Formula, System, Theory, Smallest interatomic distance between non-bonded adsorbate Al and surface H atoms [Å], Largest Al-Cl bond length change upon adsorption [Å]
"AlMe2Cl adsorbed on diamond(111), with one H on each top C atom", 1.14 intact molecules per nm², r2SCAN+rVV10, 2.56, 0.011